Simulation summary

| Compound | Symmetry | Case | Theory | Surface energy [J/m2] |
|---|---|---|---|---|
| ThAl4C4 | I4/m, #87 | (110) surface | r2SCAN+rVV10 | 2.00 |